Within DFT (r2SCAN), Al3 As3 Ga2 Sb2 (Cm) (remark: without LO-TO splitting) is found to have a highest phonon wavenumber at q = 0 (without LO–TO splitting) of 355 cm-1.